Crystal & Symmetry & Method & V/N [Å^3/atom] \\
\hline
NbMoB4 & P6/mmm & DFT-r2SCAN & 9.0 \\
Zr4Ni4Pb3Bi & P-43m & DFT-r2SCAN & 19.9 \\
Sr2PtH6 & Fm-3m & DFT-r2SCAN & 12.5 \\
Ba3SrSn3Si & Pmm2 & DFT-PBEsol & 35.2 \\